Within ωB97X-D3(BJ), the product-side complex on the gas-phase ligand-exchange pathway from Nb(CH3)3Cl2 + AlH3 to NbH(CH3)2Cl2 + AlH2(CH3) (S = 0) is found to have a Cl–Al Mayer BO (additional inter-reactant bond) of 0.67 and a Hirshfeld partial charge summed over the first reactant's atoms of 0.01 e.
Within ωB97X-D3(BJ), the product complex of the gas-phase ligand exchange Ta(CH3)3Cl2 + AlH3 → TaH(CH3)2Cl2 + AlH2(CH3) (singlet) is found to have a Cl–Al Mayer BO (additional inter-reactant bond) of 0.66 and a Hirshfeld partial charge summed over the first reactant's atoms of -0.01 e.